Computed values

| crystal | symmetry | method | result |
|---|---|---|---|
| KAu4In2 | I4/mcm | r²SCAN | Vzz(Au) -18.0 ×10²¹ V/m²; Au-site field-gradient asymmetry parameter 0.96 |
| Ir2TiAl | I4/mmm | r²SCAN | Vzz(Ir) 12.5 ×10²¹ V/m²; Ir-site field-gradient asymmetry parameter 0.00; absolute value of the nuclear quadrupole coupling constant of iridium 247 MHz; highest ν_NQR(Ir) 123 MHz |